Simulation summary

| compound | space group | functional | volume [Å³ per atom] |
|---|---|---|---|
| Sn$_4$PdRh$_3$Ca$_2$ | P$\bar{4}$m2 | r²SCAN | 22 |
| CuAgF$_3$ | C2/m | r²SCAN | 13 |